Simulation summary

orthorhombic Tm₂ReB₆ (#55)
functional: DFT (r2SCAN)
resistivity–mean free path product along the worst axis: 108 ×10⁻¹⁶ Ω m²

LaMgIn2Al (I-4m2)
functional: DFT (r2SCAN)
absorption cross section per unit volume of a small sphere in water from 400 to 700 nm: 13 μm²/μm³
absorption cross section per unit volume of a small sphere in water from 700 to 1350 nm: 5.1 μm²/μm³

monoclinic ZnNiCr₄O₈ (#8)
functional: r2SCAN+U
formation energy per atom: -2.14 eV per atom

orthorhombic ScZr₃Ru₄ (#47)
functional: DFT (r2SCAN)
average imaginary part of the interband relative permittivity (800–2500 nm): 19

scheelite-type PbWO4 (I41/a)
functional: DFT (r2SCAN)
mean Bader atomic volume of lead: 20.2 Å^3
mean Bader atomic volume of tungsten: 10.5 Å^3
mean Bader atomic volume of oxygen: 14.9 Å^3

Mo2FePt (P4/mmm)
functional: DFT (r2SCAN)
V/N: 14.3 Å^3/atom

trigonal Zn₃In₂S₆ (#156)
functional: r2SCAN + spin-orbit coupling
magnitude of the valence-band spin splitting: 0.00 meV
conduction-band spin splitting Δ_c: 0.00 meV
spin-splitting parameter α of the conduction band: 0.10 eV Å

LiTl3O2 (C2/m)
functional: hybrid DFT (HSE06)
calculated minimum direct band gap: 1.39 eV
calculated SOC-corrected band gap: 1.12 eV
calculated lowest direct bandgap including spin-orbit interaction: 1.35 eV

Cs2AgP (Cmcm)
functional: r2SCAN+rVV10
formation energy per atom: -0.44 eV per atom

Li4CuNBr2 (Immm)
functional: DFT (r2SCAN)
conduction-band effective mass: 0.42 m_e

tetragonal Ba₂Au₃GaAl₄ (#115)
functional: DFT (r2SCAN)
Drude plasma frequency: 4.26 eV
Fermi-surface rms average of v_F: 5.56 ×10⁵ m/s
electrical resistivity times electron MFP: 16.3 ×10⁻¹⁶ Ω m²
smallest intraband plasma frequency: 2.43 eV
maximum plasma frequency: 4.93 eV
figure of merit ρλ along the optimal transport axis: 12.3 ×10⁻¹⁶ Ω m²

rhombohedral Y₃MgCo₈ (#160)
functional: DFT (r2SCAN)
average net Bader charge per Y atom: 1.47 e
average net Bader charge per Mg atom: 1.53 e
average net Bader charge per Co atom: -0.74 e

ScZr2P2 (P4/mbm)
functional: DFT (r2SCAN)
CIELAB lightness L*: 74
CIELAB a* (+ red, − green): -3
color parameter b*: 5
C*_ab: 6

orthorhombic SrLa₂Au₃ (#65)
functional: DFT (r2SCAN)
C44: 18.7 GPa
C55: 21.8 GPa
C66: 23.6 GPa

triclinic V₄O₅F₇ (#1)
functional: r2SCAN+U
magnetization: 0.18 T

tetragonal La₂IrPd₃Sn₄ (#115)
functional: DFT (r2SCAN)
mean Bader atomic volume of lanthanum: 23.2 Å^3
mean Bader atomic volume of iridium: 25.1 Å^3
mean Bader atomic volume of palladium: 22.4 Å^3
mean Bader atomic volume of tin: 21.7 Å^3

orthorhombic Cs₂Li₂TiTe₄ (#21)
functional: r2SCAN + spin-orbit coupling
magnitude of the valence-band spin splitting: 0.00 meV
valence-band spin-splitting coefficient α: 0.13 eV Å
conduction-band spin splitting Δ_c: 0.00 meV

monoclinic TlCuTiSe₃ (#11)
functional: r2SCAN shifted to the HSE06 gap
calculated energy difference ΔE (absorption onset minus band gap): 0.20 eV
direct optical absorption onset E_onset at 10 μm⁻¹: 1.44 eV
absorption coefficient at 589 nm from direct transitions: 23 per μm
maximum theoretical PV efficiency for a 0.5-micrometer-thick absorber (direct absorption only): 24.2 %

tetragonal Sr₂Pt₄AlGe₃ (#115)
functional: DFT (r2SCAN)
remark: metallic, and in good metals electrons carry most of the heat
B/G ratio: 3.92
longitudinal wave speed c_L: 3.80 km s⁻¹
shear wave velocity: 1.66 km s⁻¹
average elastic wave velocity v_m: 1.87 km s⁻¹
Debye temp.: 207 K
amorphous limit of the lattice thermal conductivity: 0.55 W/m·K

rhombohedral Cs₂KZrF₆ (#148)
functional: DFT (r2SCAN)
density of states effective mass for electrons: 1.2 m_e
300 K effective density of conduction-band states N_C: 3.3e+19 cm⁻³
energy offset of the next same-spin conduction band: 0.00 eV
valence-band density-of-states effective mass: 22 m_e
N_v at 300 K: 2.5e+21 cm⁻³

monoclinic Cs₂GeS₄ (#12)
functional: r2SCAN+rVV10
C44: 5.7 GPa
C55: 10.9 GPa
C66: 6.6 GPa
C15: 5.0 GPa
C25: 1.1 GPa
C35: -0.4 GPa

Ti6MoPd (I4/mmm)
functional: DFT (r2SCAN)
average imaginary part of the interband relative permittivity (800–2500 nm): 50

SrPd5Ge3 (Cmcm)
functional: DFT (r2SCAN)
average net Bader charge per Sr atom: 1.46 e
average net Bader charge per Pd atom: -0.41 e
average net Bader charge per Ge atom: 0.19 e

Sn2SbTe (R-3m), 121Sb Mössbauer spectrum
functional: r2SCAN+rVV10
Sb isomer shift relative to InSb: -0.70 mm/s
nuclear quadrupole coupling constant of antimony: -0.95 mm/s
V_zz(Sb): 2.16 ×10²¹ V/m²
electric field gradient asymmetry η at the antimony nucleus: 0.00